{"formula": "hexagonal TiC (titanium carbide)", "sg": "P6_3/mmc, #194", "case": "neutral C vacancy, supercell of 32 atoms, under carbon-rich conditions", "xc": "DFT-PBEsol", "formation energy E_f [eV]": 1.68}
{"formula": "rhombohedral Li2TaPO6", "sg": "R3, #146", "case": "neutral P vacancy, 40-atom host supercell, chemical potentials taken from the elemental phases", "xc": "DFT (r2SCAN)", "remark": "doubtful: it includes the strain energy of another functional's geometry", "formation energy E_f [eV]": 16.00}
{"formula": "HfSiO4", "sg": "I41/amd", "case": "neutral Si-on-Hf antisite, 36-atom cell, from the pure elements", "xc": "MACE-MPA-0 (machine-learned potential)", "formation energy E_f [eV]": 7.23}
{"formula": "hexagonal Li2MgPb", "sg": "P6_3/mmc, #194", "case": "neutral Li antisite on the Pb site, 24-atom host supercell, chemical potentials taken from the elemental phases", "xc": "r²SCAN+rVV10", "remark": "doubtful: it includes the strain energy of another functional's geometry", "formation energy E_f [eV]": 2.27}
{"formula": "trigonal WMoSe2Te2", "sg": "P3m1, #156", "case": "neutral W vacancy (site 1 of 2), 36-atom host supercell, chemical potentials taken from the elemental phases", "xc": "SevenNet-0 (machine-learned potential)", "remark": "doubtful: it includes the strain energy of another functional's geometry", "formation energy E_f [eV]": 1.47}
{"formula": "rhombohedral CdZnTe2", "sg": "R3m, #160", "case": "neutral Cd vacancy, 28-atom host supercell, chemical potentials taken from the elemental phases", "xc": "MACE-MPA-0+D3(BJ) (machine-learned potential)", "formation energy E_f [eV]": 1.45}
{"formula": "trigonal Ga2TeSe", "sg": "P3m1, #156", "case": "neutral Ga vacancy (site 5 of 8), 48-atom host supercell, chemical potentials taken from the elemental phases", "xc": "PBE+D3(BJ)", "formation energy E_f [eV]": 2.14}
{"formula": "orthorhombic WMo2VS8", "sg": "Imm2, #44", "case": "neutral S vacancy (site 2 of 4), 24-atom host supercell, chemical potentials taken from the elemental phases", "xc": "r²SCAN+D3(BJ)-ATM", "remark": "doubtful: it includes the strain energy of another functional's geometry", "formation energy E_f [eV]": 2.77}
{"formula": "trigonal Cd2HgZnTe4", "sg": "P3m1, #156", "case": "neutral Hg antisite on the Cd site (site 2 of 2), 32-atom host supercell, chemical potentials taken from the elemental phases", "xc": "DFT-PBEsol", "formation energy E_f [eV]": 0.50}
{"formula": "rhombohedral AgHF2 (silver bifluoride)", "sg": "R-3m, #166", "case": "neutral Ag vacancy, 52-atom host supercell, chemical potentials taken from the elemental phases", "xc": "SevenNet-l3i5+D3(BJ) (machine-learned potential)", "formation energy E_f [eV]": 0.33}
{"formula": "cubic Ta7Nb", "sg": "Im-3m, #229", "case": "neutral Nb vacancy, supercell of 32 atoms, under tantalum-rich conditions", "xc": "DFT-PBE", "formation energy E_f [eV]": 3.01}
{"formula": "tetragonal InAlN2", "sg": "I-42d, #122", "case": "neutral Al antisite on the In site, 32-atom host supercell, chemical potentials taken from the elemental phases", "xc": "DFT-PBE", "formation energy E_f [eV]": -2.44}
{"formula": "3R-gallium selenide", "case": "neutral Se vacancy (site 2 of 2), supercell of 52 atoms, under selenium-rich conditions", "xc": "PBE+D3(BJ)", "formation energy E_f [eV]": 2.70}
{"formula": "monoclinic ZrTi3O8", "sg": "Cm, #8", "case": "neutral Zr vacancy, 48-atom host supercell, chemical potentials taken from the elemental phases", "xc": "SevenNet-0 (machine-learned potential)", "formation energy E_f [eV]": 12.58}
{"formula": "trigonal ScGe2SbTe5", "sg": "P3m1, #156", "case": "neutral Sb vacancy, 36-atom host supercell, chemical potentials taken from the elemental phases", "xc": "PBE+rVV10L", "remark": "doubtful: it includes the strain energy of another functional's geometry", "formation energy E_f [eV]": 1.45}
{"formula": "monoclinic YNbO4 (yttrium niobate)", "sg": "P2/c, #13", "case": "neutral Y antisite on the Nb site, 24-atom host supercell, chemical potentials taken from the elemental phases", "xc": "PET-OMat-S (machine-learned potential)", "formation energy E_f [eV]": 2.99}
{"formula": "orthorhombic Hf2ZrCN2", "sg": "Imm2, #44", "case": "neutral Hf vacancy (site 1 of 2), 30-atom host supercell, chemical potentials taken from the elemental phases", "xc": "PET-MAD-S 1.6 (machine-learned potential)", "formation energy E_f [eV]": 3.78}
{"formula": "α-molybdenum trichloride", "case": "neutral Mo interstitial, supercell of 32 atoms, under chlorine-rich conditions", "xc": "DFT-PBE", "remark": "doubtful: it includes the strain energy of another functional's geometry", "formation energy E_f [eV]": 7.41}
{"formula": "tetragonal Al3BN4", "sg": "P-42m, #111", "case": "neutral Al vacancy (site 1 of 2), (001) biaxial strain ε = +2.4%, 32-atom cell, relative to the pure elements", "xc": "MACE-MPA-0+D3(BJ) (machine-learned potential)", "formation energy E_f [eV]": 6.61}
{"formula": "orthorhombic In4PAs2Sb", "sg": "Pmm2, #25", "case": "neutral Sb vacancy, 32-atom host supercell, chemical potentials taken from the elemental phases", "xc": "SevenNet-0 (machine-learned potential)", "formation energy E_f [eV]": 1.29}
{"formula": "Ti2AlN MAX phase", "case": "neutral Al vacancy, 32-atom host supercell, chemical potentials taken from the elemental phases", "xc": "MACE-MPA-0 (machine-learned potential)", "formation energy E_f [eV]": 2.59}
{"formula": "AuGa2", "sg": "Fm-3m", "case": "neutral Au vacancy, 24-atom cell, Ga-rich", "xc": "DFT (r2SCAN)", "formation energy E_f [eV]": 0.91}
{"formula": "orthorhombic WMo3S8", "sg": "Pmm2, #25", "case": "neutral Mo vacancy (site 3 of 3), 24-atom host supercell, chemical potentials taken from the elemental phases", "xc": "PBE+D3(BJ)", "formation energy E_f [eV]": 6.92}
{"formula": "trigonal ZrSnTe4", "sg": "P3m1, #156", "case": "neutral Zr vacancy, 24-atom host supercell, chemical potentials taken from the elemental phases", "xc": "DFT-PBE", "remark": "doubtful: it includes the strain energy of another functional's geometry", "formation energy E_f [eV]": 3.89}